Calculated properties

With hybrid DFT (HSE06), we obtain for the Ti–Sr complex (TiHf–SrHf) in baddeleyite-type hafnium oxide (charge state -1, total spin 1/2, approximate point group C1) (remark: this charge is never the stable one) a total spin population on the Hf atoms of -0.02 electrons, a total spin population on the O atoms of 1.03 electrons, a total spin population on the Sr atoms of 0.01 electrons and a total spin population on the Ti atoms of -0.02 electrons.